isolated neutral C–Cu atom pair, lowest-lying state found, measured from the free-atom dissociation limit / scalar-relativistic Hartree-Fock (remark: not checked against measurements) / interaction energy (1.5 Å apart) 0.881 eV
an isolated pair of neutral Ba and Tl atoms, lowest electronic state found, relative to the separate atoms / scalar-relativistic LDA (remark: not checked against measurements; lacks spin-orbit coupling, which matters here) / interaction energy (2 Å apart) 7.964 eV / interaction energy (2.2 Å apart) 3.516 eV / interaction energy (2.4 Å apart) 1.084 eV / interaction energy (2.6 Å apart) -0.186 eV / interaction energy (2.8 Å apart) -0.790 eV
an isolated pair of neutral F and Hf atoms, lowest electronic state found, relative to the separate atoms / scalar-relativistic MP2 (remark: not checked against measurements; lacks spin-orbit coupling, which matters here) / interaction energy (0.8 Å apart) 157.4 eV / interaction energy (0.9 Å apart) 91.06 eV / interaction energy (1 Å apart) 52.99 eV / interaction energy (1.1 Å apart) 29.66 eV / interaction energy (1.2 Å apart) 14.95 eV / interaction energy (1.3 Å apart) 5.595 eV
isolated neutral Cl–V atom pair, lowest-lying state found, measured from the free-atom dissociation limit / scalar-relativistic r2SCAN (remark: not checked against measurements) / interaction energy (0.5 Å apart) 831.6 eV / interaction energy (0.6 Å apart) 494.4 eV / interaction energy (0.7 Å apart) 304.3 eV
an isolated pair of neutral Nb and Tl atoms, lowest electronic state found, relative to the separate atoms / scalar-relativistic ωB97M-V (remark: not checked against measurements; lacks spin-orbit coupling, which matters here) / interaction energy (1.1 Å apart) 181.6 eV / interaction energy (1.2 Å apart) 120.0 eV / interaction energy (1.3 Å apart) 80.71 eV / interaction energy (1.4 Å apart) 54.67 eV / interaction energy (1.5 Å apart) 37.03 eV / interaction energy (1.6 Å apart) 25.02 eV
isolated neutral Tc–Ru atom pair, lowest-lying state found, measured from the free-atom dissociation limit / scalar-relativistic MP2 (remark: not checked against measurements; far from CCSD(T), as second order isn't enough) / interaction energy (1.4 Å apart) 15.52 eV / interaction energy (1.5 Å apart) 5.273 eV / interaction energy (1.6 Å apart) -0.834 eV
an isolated pair of neutral Ne and Te atoms, lowest electronic state found, relative to the separate atoms / scalar-relativistic MP2 (remark: not checked against measurements) / interaction energy (1.1 Å apart) 55.53 eV / interaction energy (1.2 Å apart) 35.06 eV / interaction energy (1.3 Å apart) 22.52 eV / interaction energy (1.4 Å apart) 14.77 eV / interaction energy (1.5 Å apart) 9.912 eV / interaction energy (1.6 Å apart) 6.842 eV
isolated neutral He–Rb atom pair, lowest-lying state found, measured from the free-atom dissociation limit / scalar-relativistic ωB97M-V (remark: not checked against measurements) / interaction energy (1.3 Å apart) 9.672 eV / interaction energy (1.4 Å apart) 6.909 eV / interaction energy (1.5 Å apart) 4.906 eV / interaction energy (1.6 Å apart) 3.468 eV / interaction energy (1.8 Å apart) 1.723 eV / interaction energy (2 Å apart) 0.868 eV
isolated neutral Ga–Hg atom pair, lowest-lying state found, measured from the free-atom dissociation limit / scalar-relativistic r2SCAN (remark: not checked against measurements) / interaction energy (2.4 Å apart) -0.167 eV / interaction energy (2.6 Å apart) -0.343 eV
isolated neutral Cl–Br atom pair, lowest-lying state found, measured from the free-atom dissociation limit / scalar-relativistic Hartree-Fock (remark: not checked against measurements) / interaction energy (1.1 Å apart) 75.92 eV / interaction energy (1.2 Å apart) 48.69 eV / interaction energy (1.3 Å apart) 30.59 eV / interaction energy (1.4 Å apart) 18.73 eV / interaction energy (1.5 Å apart) 11.03 eV / interaction energy (1.6 Å apart) 6.088 eV
isolated neutral Ga–Pb atom pair, lowest-lying state found, measured from the free-atom dissociation limit / scalar-relativistic MP2 (remark: not checked against measurements) / interaction energy (0.8 Å apart) 556.1 eV / interaction energy (0.9 Å apart) 343.7 eV / interaction energy (1 Å apart) 214.0 eV
isolated neutral C–Sb atom pair, lowest-lying state found, measured from the free-atom dissociation limit / scalar-relativistic CCSD(T) (remark: not checked against measurements; the basis may hold a barely bound electron too tightly) / interaction energy (0.15 Å apart) 10054.0 eV
isolated neutral W–Pb atom pair, lowest-lying state found, measured from the free-atom dissociation limit / scalar-relativistic r2SCAN (remark: not checked against measurements) / interaction energy (1 Å apart) 349.5 eV / interaction energy (1.1 Å apart) 224.5 eV
an isolated pair of neutral He and Mn atoms, lowest electronic state found, relative to the separate atoms / scalar-relativistic ωB97M-V (remark: not checked against measurements) / interaction energy (0.05 Å apart) 10026.1 eV / interaction energy (0.07 Å apart) 6346.1 eV / interaction energy (0.1 Å apart) 3755.7 eV / interaction energy (0.125 Å apart) 2649.7 eV / interaction energy (0.15 Å apart) 1966.2 eV / interaction energy (0.2 Å apart) 1179.8 eV
isolated neutral O–Cu atom pair, lowest-lying state found, measured from the free-atom dissociation limit / scalar-relativistic Hartree-Fock (remark: not checked against measurements) / interaction energy (0.9 Å apart) 48.01 eV / interaction energy (1 Å apart) 28.75 eV / interaction energy (1.1 Å apart) 16.93 eV / interaction energy (1.2 Å apart) 9.838 eV / interaction energy (1.3 Å apart) 5.484 eV / interaction energy (1.4 Å apart) 2.506 eV
isolated neutral Cu–Pd atom pair, lowest-lying state found, measured from the free-atom dissociation limit / scalar-relativistic r2SCAN (remark: not checked against measurements) / interaction energy (0.7 Å apart) 589.6 eV / interaction energy (0.8 Å apart) 347.5 eV / interaction energy (0.9 Å apart) 213.5 eV / interaction energy (1 Å apart) 133.2 eV / interaction energy (1.1 Å apart) 83.18 eV / interaction energy (1.2 Å apart) 51.75 eV